[r2SCAN] β-Ga2O3 (112) twin boundary: nearest-neighbour Ga–Ga distance = 2.92 angstrom, shortest gallium-oxygen distance = 1.80 angstrom, nearest-neighbour O–O distance = 2.45 angstrom